Simulation summary

We ran DD-r2SCANH with spin-orbit coupling on ordered Mg₀.₈Hg₀.₂S in R3m and found that its theoretical band gap E_g is 2.99 eV. When SnF₃ in C2/c is calculated with HSE06, the theoretical band gap E_g is 4.99 eV.